DFT results

1. ClHLu, O_H center in a sheet, 1 in every 8 substituted: DFT-HSE06 (remark: doubtful) cell spin magnetic moment 0.500 μB, maximum site-projected spin moment 0.031 μB
2. Pb₅SSe₄ [I4/m], (110) surface plane, thickness t = 13.6 Å: WC (remark: doubtful: it includes the strain energy of another functional's geometry) surface energy γ 0.4 J m⁻²
3. AlLiMoOs [F4̄3m], (110) surface plane, thickness t = 6.4 Å: MACE-MPA-0 (machine-learned potential) surface energy γ 1.9 J m⁻²
4. VMo4 [C2/m], (010) surface, 4.4 Å film: rev-vdW-DF2 (remark: doubtful: it includes the strain energy of another functional's geometry) surface energy γ 3.1 J m⁻²
5. HgS₂Zr [R3̄m], (112̄0) surface plane, thickness t = 5.4 Å: DFT-HSE06 calculated minimum direct energy gap 1.038 eV
6. Be2C [Fm-3m]: WC Poisson's ratio (Voigt–Reuss–Hill average) 0.091, speed of sound (longitudinal, polycrystalline) 14.43 km s⁻¹, polycrystalline transverse sound velocity 9.680 km s⁻¹, Debye temperature Θ_D from the average sound velocity 1663 K; vs experimental value: Poisson's ratio 0.1 (ceramic, 298 K, hot pressed, 92% dense, 90-96% pure)
7. FeGeRh₂, slab cut parallel to the (100) plane, approximately 8 Å thick, indexed in the ordered unit cell, with Ru on the outermost Fe sites: DFT-r2SCAN total magnetic moment per atom 0.9 μB/atom
8. NbWS4 [R3m], neutral Nb-on-W antisite (site 1 of 2), 36-atom cell, from the pure elements: rVV10 E_form -0.9 eV
9. AlBaCu₂, slab cut parallel to the (101̄0) plane, approximately 7 Å thick, indexed in the unit cell of the ordered structure: DFT-HSE06 near-Fermi-level density of states (DOS, window half-width ≈ 0.2 eV) 0.442 states/eV per atom
10. Sb₂SnTe₄ [R3̄m], Cd_Sn center, 1 in every 4 substituted: DFT (LDA) (remark: doubtful: it includes the strain energy of another functional's geometry) substitution energy 0.1 eV
11. CsCuF₃ [I4/mcm], (100) surface plane, thickness t = 12.9 Å: r2SCAN+SOC (remark: doubtful) near-Fermi-level density of states (DOS, window half-width ≈ 0.2 eV) 0.227 states/eV per atom
12. Hf₄S₁₀Ti [P3̄m1], Nb_Ti center, 1 in every 4 substituted: r2SCAN+D3(BJ)-ATM (remark: doubtful) substitution energy 1.0 eV